With r2SCAN on r2SCAN+rVV10 geometries, we obtain for a free-standing (010) film of 6 cation layers cut from polar orthorhombic (Pca21) ZrO2 (polar axis c, with 1 H2O taken up on each face per 27 Å² cell) (remark: not checked against measurements) an energy relative to the bulk monoclinic (P21/c) phase and free H2O at 0 K of 269.8 meV per cation and an energy of the crystal that it was cut from relative to the bulk monoclinic (P21/c) phase of 50.0 meV per cation.
Calculations on a freestanding HfO2 membrane with (111) faces and 5 cation layers, derived from the monoclinic P21/c polymorph (with 1 adsorbed H2O per face in a 49 Å² surface unit cell) with one-shot HSE06 on r2SCAN+rVV10 orbitals and geometries (remark: not checked against measurements) yield an energy relative to the bulk monoclinic (P21/c) phase and free H2O at 0 K of 253.5 meV per cation.